the entrance-channel complex of the gas-phase PtH3F3 + BH3 → PtH4F2 + BH2F exchange reaction (triplet) was studied in ωB97X-D3(BJ), where its r(Pt–F) of the scissile bond equals 2.35 Å, its platinum-fluorine bond order from Mayer analysis for the bond that the reaction breaks equals 0.09, its r(B–H) of the scissile bond equals 1.28 Å, its boron-hydrogen bond order from Mayer analysis for the bond that the reaction breaks equals 0.67, its Pt–H separation for the bond created by the reaction equals 3.24 Å and its MBO(Pt–H) for the bond formed during the reaction equals 0.00.